DFT results

Q: What does r2SCAN + Boltzmann transport with electron-phonon scattering give for B2 ScAg (Pm-3m) (remark: this method missed its lab check)?
A: The phonon-limited resistivity at 295 K is 19.1 μΩ cm and the electron mean free path at 295 K, as ρλ over the phonon-limited resistivity is 5.15 nm.

Task: estimate the r2SCAN + Boltzmann transport with electron-phonon scattering result for cubic Na2CdPb (F-43m) (remark: this method missed its lab check).
Answer: phonon-limited resistivity at 295 K 22.0 μΩ cm and electron mean free path at 295 K, as ρλ over the phonon-limited resistivity 29.5 nm